Calculated properties

When B2 TiRu in Pm-3m, #221 is calculated with revTPSS, the density of states within about 0.2 eV of the Fermi energy is 0.254 states/eV per atom and the mean magnitude of the group velocity on the Fermi surface is 6.868 10⁵ m/s. When unstrained InN (zincblende, F-43m) is measured, the band gap is 0.61 eV (direct). When InN in F-43m (+0.8% biaxial strain in the (001) plane) is calculated with HSE06, the calculated minimum direct band gap is 0.477 eV. We ran PBEsol on trigonal GaBAsSb in P3m1, #156 and found that its lowest zone-center optical phonon frequency (negative if imaginary) is 28.52 1/cm. When Rb3OI in Pm-3m is calculated with WC, the electron effective mass m* is 0.28 m_e. When cubic Ru2Si in Fm-3m, #225 (at 12 GPa) is calculated with r²SCAN (remark: without LO-TO splitting), the highest optical phonon frequency at Γ is 435 1/cm. We ran r²SCAN on Cu2ZnGeTe4 in I-4 (-1.5% biaxial strain in the (001) plane, other dimensions held) and found that its avg. NN distance r_NN is 2.554 angstrom, its minimum first-shell distance around Te is 2.530 angstrom and its longest Te–neighbour distance in the first coordination sphere is 2.623 angstrom. We ran PBEsol on trigonal ScCuSe2 in P-3m1, #164 (remark: without LO-TO splitting) and found that its highest optical phonon frequency at Γ is 276 1/cm. We ran sX-LDA on LiAuP2 in C2/m and found that its calculated minimum direct band gap is 1.837 eV. When SnSi3 in R3m (on the lattice of GeSi3) is calculated with PBEsol, the lowest zone-center optical phonon frequency (negative if imaginary) is 26.44 1/cm. We ran HSE06 on monoclinic RbHS in P2_1/m, #11 and found that its density is 2.412 g/cm3, its avg. NN distance r_NN is 1.925 angstrom, its a is 4.637 angstrom, its lattice constant b is 5.157 angstrom, its c lattice constant is 6.952 angstrom and its lattice parameter β (conventional cell) is 100.9 degrees. We ran r²SCAN on monoclinic Ba2YAg5S6 in C2/m, #12 and found that its lowest zone-center optical phonon frequency (negative if imaginary) is 31.97 1/cm, its orientationally averaged electronic relative permittivity ε_r,∞ is 6.449 and its directionally averaged long-wavelength refractive index is 2.539. We ran HSE06 on tetragonal PtCoNi2Si2 in P4mm, #99 (keeping the PtPdNi2Si2 lattice) and found that its calculated E_g is 0.00 eV.